Computed values

lanthanum lutetium scandium oxide (LaLuSc2O6) (P-3m1, No. 164)
functional: DFT-LDA
formation energy: -3.8 eV per atom

GeCO4 (F-43m, No. 216)
functional: SevenNet-l3i5+D3(BJ) (machine-learned potential)
bulk modulus: 162 GPa

hafnium zirconium titanium oxide (HfZrTi2O8) (Pm, No. 6)
functional: MACE-MPA-0 (machine-learned potential)
volume: 11 Å³ per atom

Ca6SnGeO2 (P4/mmm, No. 123), ordered P4/mmm structure with 33% unlike-atom pairs
functional: PET-OMat-S (machine-learned potential)
volume: 22 Å³ per atom

ordered AgCl0.8Br0.2 (I4/mmm, No. 139)
functional: PET-OMat-S (machine-learned potential)
formation energy: -0.5 eV per atom

GeScSbSe4 (I-4m2, No. 119), -1.2% [001] uniaxial strain
functional: r2SCAN meta-GGA
volume: 25 Å³ per atom

ordered InSe0.5S0.5 (P-6m2, No. 187), -0.75% biaxial strain parallel to (0001)
functional: PET-OMat-S+D3(BJ) (machine-learned potential)
energy relative to the unstrained cell: 0.902 meV/atom
mean in-plane stress, positive in tension: -0.706 GPa

hexagonal YSi2, +3% biaxial strain parallel to (0001)
functional: rSCAN
density of states within about 0.2 eV of the Fermi level: 0.577 states/eV per atom
energy relative to the unstrained cell: 18.28 meV/atom
mean in-plane stress, positive in tension: 5.235 GPa

Al4Te2SeS (P3m1), at 8 GPa
functional: MACE-MPA-0+D3(BJ) (machine-learned potential)
volume: 22 Å³ per atom

Bi5SbS6 (P3m1, No. 156)
functional: DFT-LDA
formation energy: -0.3 eV per atom

CaBPF10 (P-62m, No. 189)
functional: GGA-PBE
remark: doubtful
hole mass (harmonic mean over directions): 4.015 m_e

zinc platinum oxide (ZnPtO3) (Cmcm, No. 63), at a pressure of 4 GPa
functional: SevenNet-l3i5 (machine-learned potential)
volume: 10 Å³ per atom

Mo2GaC MAX phase (P6_3/mmc, No. 194), -2.4% biaxial strain parallel to (0001)
functional: PET-OMAD-S (machine-learned potential)
energy relative to the unstrained cell: 6.779 meV/atom
mean in-plane stress, positive in tension: -3.298 GPa

Mg2GeO4 (P-3m1, No. 164)
functional: GGA-PBEsol
formation energy: -2.3 eV per atom

indium gallium aluminum nitride (InGaAl2N4) (P-42m, No. 111), +0.8% [001] uniaxial strain
functional: GGA-PBEsol
remark: doubtful
hole mass (harmonic mean over directions): 0.480 m_e

lead germanide (PbGe) (P6_3mc, No. 186)
functional: GGA-PBEsol
remark: doubtful
mean Fermi velocity: 4.847 10⁵ m/s